PBE+D3(BJ) gives VReS2Te2 (space group P-6m2, hexagonal) (in the MoReS2Te2 lattice) an avg. NN distance r_NN of 2.543 angstrom and a mean bond length between the V site and its 6 nearest neighbours of 2.372 angstrom.
LDA predicts that AgIn2Bi (space group Cmmm, orthorhombic) (in the AgIn2Sn lattice) has an avg. NN distance r_NN of 2.896 angstrom and a mean bond length between the Bi site and its 10 nearest neighbours of 3.213 angstrom.
PBE gives schiavinatoite (BNbO4) (+4.5% [110]/[001] shear strain) an avg. NN distance r_NN of 1.571 angstrom, a shortest center-to-vertex distance in the B coordination polyhedron of 1.467 angstrom and a longest B bond length in the first coordination shell of 1.488 angstrom.
rev-vdW-DF2 predicts that Ni3GeO4 (space group Cm, monoclinic) ([001] axis strained by +2%, remaining dimensions unchanged) has an avg. NN distance r_NN of 1.996 angstrom, a shortest center-to-vertex distance in the O coordination polyhedron of 1.966 angstrom and a longest O bond length in the first coordination shell of 2.341 angstrom.
PBEsol gives ordered Ta0.5Nb0.5N (space group P-3m1, trigonal) (+0.75% [1-100]/[0001] shear strain) an avg. NN distance r_NN of 2.184 angstrom, a shortest center-to-vertex distance in the Ta coordination polyhedron of 2.183 angstrom and a longest Ta bond length in the first coordination shell of 2.203 angstrom.
PBE predicts that ferroelectric LiNbO3 (+6.75% [1-100]/[0001] shear strain) has an avg. NN distance r_NN of 1.903 angstrom, a shortest center-to-vertex distance in the O coordination polyhedron of 1.847 angstrom and a longest O bond length in the first coordination shell of 2.298 angstrom.
PBEsol predicts that δ-NbN (remark: doubtful) has an avg. NN distance r_NN of 2.185 angstrom.
PBE predicts that ordered In0.25Ga0.5Al0.25Sb (space group R3m, rhombohedral) ((11-20) in-plane biaxial strain of +2%, no out-of-plane cell relaxation) has an avg. NN distance r_NN of 2.753 angstrom, a shortest center-to-vertex distance in the Al coordination polyhedron of 2.744 angstrom and a longest Al bond length in the first coordination shell of 2.769 angstrom.
PBE gives Cs3Sb2Cl9 (space group P-3m1, trigonal) (in the Cs3Sb2Br9 lattice) an avg. NN distance r_NN of 2.917 angstrom and an average distance from the Cl site to its first coordination shell of 2.710 angstrom.
rev-vdW-DF2 predicts that GeIn2Sb2Te7 (space group P3m1, trigonal) (in the GeBi2Sb2Te7 lattice) has an avg. NN distance r_NN of 3.005 angstrom and a mean bond length between the In site and its 6 nearest neighbours of 3.058 angstrom.
PBEsol predicts that zinc-blende InAs ([111] axis strained by +2%, remaining dimensions unchanged) has an avg. NN distance r_NN of 2.650 angstrom, a shortest center-to-vertex distance in the As coordination polyhedron of 2.650 angstrom and a longest As bond length in the first coordination shell of 2.667 angstrom.
PBEsol predicts that InPtAgGa (space group F-43m, cubic) (in the MgPtAgGa lattice) has an avg. NN distance r_NN of 2.742 angstrom and a mean bond length between the In site and its 8 nearest neighbours of 2.742 angstrom.
PBEsol gives FeGa2Te4 (space group P-42m, tetragonal) ((001) in-plane biaxial strain of +3%, no out-of-plane cell relaxation) (remark: not the ground state) an avg. NN distance r_NN of 2.611 angstrom, a shortest center-to-vertex distance in the Fe coordination polyhedron of 2.583 angstrom and a longest Fe bond length in the first coordination shell of 2.583 angstrom.
PBEsol predicts that Co3NiSi8 (space group R-3m, rhombohedral) ((0001) in-plane biaxial strain of -3%, no out-of-plane cell relaxation) has an avg. NN distance r_NN of 2.246 angstrom, a shortest center-to-vertex distance in the Si coordination polyhedron of 2.231 angstrom and a longest Si bond length in the first coordination shell of 2.622 angstrom.
PBE gives ZrNbC2 (space group P4/mmm, tetragonal) (in the TiNbC2 lattice) an avg. NN distance r_NN of 2.204 angstrom and a mean bond length between the Zr site and its 6 nearest neighbours of 2.206 angstrom.
LDA gives RbAgF3 (space group Pm-3m, cubic) ([111] axis strained by +1%, remaining dimensions unchanged) an avg. NN distance r_NN of 2.310 angstrom, a shortest center-to-vertex distance in the Rb coordination polyhedron of 3.010 angstrom and a longest Rb bond length in the first coordination shell of 3.030 angstrom.
PBE+D3(BJ) gives ordered WS1.25Se0.75 (space group Pm, monoclinic) ((001) in-plane biaxial strain of +1%, no out-of-plane cell relaxation) an avg. NN distance r_NN of 2.446 angstrom, a shortest center-to-vertex distance in the Se coordination polyhedron of 2.528 angstrom and a longest Se bond length in the first coordination shell of 2.537 angstrom.
r2SCAN gives RuNiSi2 (space group P2_1, monoclinic) ([010] axis strained by +2%, remaining dimensions unchanged) an avg. NN distance r_NN of 2.368 angstrom, a shortest center-to-vertex distance in the Ni coordination polyhedron of 2.347 angstrom and a longest Ni bond length in the first coordination shell of 2.895 angstrom.
PBEsol predicts that LiCdIn2 (space group F-43m) (on the lattice of LiMgIn2) has an avg. NN distance r_NN of 3.054 angstrom and a mean bond length between the Cd site and its 8 nearest neighbours of 3.054 angstrom.
PBEsol predicts that ordered In1.5Al0.5O3 (space group R3, rhombohedral) (in the Ga3AlO6 lattice) has an avg. NN distance r_NN of 1.852 angstrom and a mean bond length between the In site and its 6 nearest neighbours of 2.067 angstrom.
PBE predicts that ZrOS (space group P213) (+1.5% uniaxial strain along [111], other dimensions held) has an avg. NN distance r_NN of 2.265 angstrom, a shortest center-to-vertex distance in the O coordination polyhedron of 2.102 angstrom and a longest O bond length in the first coordination shell of 2.115 angstrom.
PBE predicts that PbHfH6 (space group R-3m, rhombohedral) (in the BaHfH6 lattice) has an avg. NN distance r_NN of 1.937 angstrom and a mean bond length between the Pb site and its 14 nearest neighbours of 2.749 angstrom.
PBE predicts that FeCoC2 (space group Pmc2_1, orthorhombic) (in the FeCoB2 lattice) (remark: doubtful) has an avg. NN distance r_NN of 1.843 angstrom and a mean bond length between the C site and its 2 nearest neighbours of 1.817 angstrom.
PBE gives Pb5STe4 (space group I4/mmm) (+3.38% shear strain between [001] and [100]) an avg. NN distance r_NN of 3.150 angstrom, a shortest center-to-vertex distance in the S coordination polyhedron of 2.979 angstrom and a longest S bond length in the first coordination shell of 3.241 angstrom.
PBEsol predicts that SrLaGaO4 (space group I4mm, tetragonal) ((110) in-plane biaxial strain of +1.5%, no out-of-plane cell relaxation) has an avg. NN distance r_NN of 2.129 angstrom, a shortest center-to-vertex distance in the La coordination polyhedron of 2.407 angstrom and a longest La bond length in the first coordination shell of 2.774 angstrom.
PBEsol gives MnFeNi2 (space group Pmmm, orthorhombic) ((001) in-plane biaxial strain of +2%, no out-of-plane cell relaxation) an avg. NN distance r_NN of 2.465 angstrom, a shortest center-to-vertex distance in the Mn coordination polyhedron of 2.480 angstrom and a longest Mn bond length in the first coordination shell of 2.538 angstrom.
LDA gives PdAuAgIn (space group F-43m, cubic) ((111) in-plane biaxial strain of +1.5%, no out-of-plane cell relaxation) an avg. NN distance r_NN of 2.776 angstrom, a shortest center-to-vertex distance in the Ag coordination polyhedron of 2.778 angstrom and a longest Ag bond length in the first coordination shell of 2.818 angstrom.
PBE gives CuAl3 (space group P63/mmc) (on the lattice of IrAl3) an avg. NN distance r_NN of 2.508 angstrom and a mean bond length between the Cu site and its 11 nearest neighbours of 2.681 angstrom.
PBE+D3(BJ) gives ordered MoS1.5Se0.5 (space group P3m1, trigonal) ([11-20] axis strained by +1%, remaining dimensions unchanged) an avg. NN distance r_NN of 2.421 angstrom, a shortest center-to-vertex distance in the Mo coordination polyhedron of 2.396 angstrom and a longest Mo bond length in the first coordination shell of 2.523 angstrom.
PBE+D3(BJ) predicts that ordered In0.25Ga0.75Te0.25Se0.75 (space group P3m1, trigonal) (+1.2% [1-100]/[11-20] shear strain) has an avg. NN distance r_NN of 2.540 angstrom, a shortest center-to-vertex distance in the Te coordination polyhedron of 2.632 angstrom and a longest Te bond length in the first coordination shell of 2.636 angstrom.
PBEsol predicts that a sheet of CrCl3 (+2% biaxial strain in its plane) has an avg. NN distance r_NN of 2.336 angstrom, a distance between the outermost atomic planes of 2.609 angstrom, a shortest center-to-vertex distance in the Cr coordination polyhedron of 2.336 angstrom and a longest Cr bond length in the first coordination shell of 2.336 angstrom.
PBEsol predicts that skutterudite FeSb3 (+3% [110]/[001] shear strain) has an avg. NN distance r_NN of 2.506 angstrom, a shortest center-to-vertex distance in the Sb coordination polyhedron of 2.502 angstrom and a longest Sb bond length in the first coordination shell of 2.521 angstrom.